Computed values

We ran DFT (LDA) on Al2CS (space group R3m) (+2% uniaxial strain along [11-20]) and found that its cell length c is 17.82 angstrom, its density is 2.687 g cm⁻³, its mean nearest-neighbor separation is 2.020 angstrom, its shortest C nearest-neighbour distance is 1.891 angstrom, its longest C bond length in the first coordination shell is 2.019 angstrom and its strain averaged over the two transverse directions is -0.472 %. When tetragonal CdBaAsF (space group P4/nmm, #129) (+1% uniaxial strain along [001]) is calculated with MACE-MPA-0 (machine-learned potential), the ΔE vs. the undeformed cell is 0.256 meV per atom and the uniaxial tensile stress (negative in compression) is 0.338 GPa. We ran DFT (PBEsol) on rocksalt caesium fluoride (space group Fm-3m, #225) and found that its electron effective mass m* is 0.40 mₑ. We ran DFT (PBEsol) on CaZn2NSb (space group Pmmm) (at 4.5 GPa) and found that its V/N is 16.5 Å^3/atom. When B2 PdAl (space group Pm-3m) (at 10 GPa) is calculated with DFT (r2SCAN) (remark: without LO-TO splitting), the highest Γ-point phonon frequency is 271 1/cm. We ran DFT (PBEsol) on VZrTi2N4 (space group C2/m) and found that its V/N is 9.8 Å^3/atom. We ran HSE06@PBE on monoclinic Bi2Ba2O5 (space group P2_1/c, #14) and found that its calculated lowest direct band-gap energy E_dir is 3.011 eV. We ran DFT (PBE) on antifluorite dilithium telluride (remark: without LO-TO splitting) and found that its highest Γ-point phonon frequency is 295 1/cm. We ran PET-OMat-S (machine-learned potential) on B2 RuTi (space group Pm-3m, #221) (+1.2% uniaxial strain along [110]) and found that its ΔE vs. the undeformed cell is 1.652 meV per atom and its uniaxial tensile stress (negative in compression) is 3.009 GPa. We ran MACE-MPA-0 (machine-learned potential) on rhombohedral ordered Hf0.25Zr0.75S2 (space group R-3m, #166) and found that its elastic constant C44 is 28.56 GPa. When orthorhombic dibarium silicate (space group Pnma, #62) (at 3 GPa) is calculated with DFT (PBE) (remark: doubtful), the direction-averaged hole mass m_h (harmonic mean) is 2.622 mₑ. When NaCl-type thallium monobromide is calculated with AM05, the electron effective mass m* is 0.30 mₑ. Experiment gives TlBr (cubic, Pm-3m) an electron mass of 0.5 m_e (polaron). We ran DFT (PBEsol) on monoclinic La2K2SiC3O12 (space group Pm, #6) and found that its V/N is 13.9 Å^3/atom. We ran DFT (PBE) on MoPt2 (space group Immm) (+2.4% biaxial strain in the (001) plane) and found that its density of electronic states g(E) within roughly 0.2 eV on either side of the Fermi level is 0.689 states/eV per atom, its ⟨v_F⟩ is 4.817 10⁵ m/s, its ΔE vs. the undeformed cell is 27.94 meV per atom and its direction-averaged in-plane stress σ_ip (positive for tension) is 11.71 GPa. When TaTiC (space group P-3m1) is calculated with DFT (r2SCAN), the V/N is 13.5 Å^3/atom. We ran SevenNet-0 (machine-learned potential) on rhombohedral ZnNiTe2 (space group R3m, #160) and found that its elastic constant C44 is 6.52 GPa, its Poisson's ratio (Hill) is 0.404, its longitudinal wave speed c_L in a polycrystal is 2.986 km s⁻¹, its polycrystalline shear wave velocity is 1.196 km s⁻¹ and its θ_D from the mean sound velocity is 135.8 K. When tetragonal ordered CuAl0.5In0.5Te2 (space group I-4, #82) is calculated with DFT (r2SCAN), the density is 5.611 g cm⁻³, the mean nearest-neighbor separation is 2.619 angstrom, the unit-cell parameter a is 6.138 angstrom, the cell length c is 12.24 angstrom and the average nearest-neighbor distance at the 4-coordinate Cu site is 2.587 angstrom. When trigonal AgLi2HF2 (space group P-3m1, #164) is calculated with DFT (PBEsol), the unit-cell parameter a is 2.906 angstrom, the cell length c is 8.147 angstrom, the density is 4.481 g cm⁻³, the mean nearest-neighbor separation is 2.081 angstrom, the shortest H nearest-neighbour distance is 2.054 angstrom and the longest H bond length in the first coordination shell is 2.054 angstrom. When alpha-cobalt metal (space group P6_3/mmc, #194) (+1.2% biaxial strain in the (0001) plane) is calculated with MEAM (force field) (remark: without LO-TO splitting), the highest Γ-point phonon frequency is 269 1/cm. When trigonal In2BSb3 (space group P-3m1, #164) (+2% biaxial strain in the (11-20) plane, other dimensions held) is calculated with DFT (PBEsol), the density of electronic states g(E) within roughly 0.2 eV on either side of the Fermi level is 0.443 states/eV per atom and the direction-averaged in-plane stress σ_ip (positive for tension) is 2.204 GPa. When La2FeO4 (space group Fmmm) is calculated with DFT (r2SCAN) (remark: not the ground state), the formation energy from the elements is -3.01 eV atom⁻¹. When trigonal NiCoRuSi6 (space group P3m1, #156) (at 15 GPa) is calculated with DFT (PBEsol), the density of electronic states g(E) within roughly 0.2 eV on either side of the Fermi level is 0.316 states/eV per atom. When monoclinic ordered Ge0.375Si0.625 (space group Cm, #8) (+3% uniaxial strain along [100], other dimensions held) is calculated with DFT (PBE), the electron effective mass m* is 0.25 mₑ. We ran PET-OMAD-S (machine-learned potential) on monoclinic NiFe3P4 (space group Pm, #6) (-1.5% uniaxial strain along [100]) and found that its V/N is 11.1 Å^3/atom.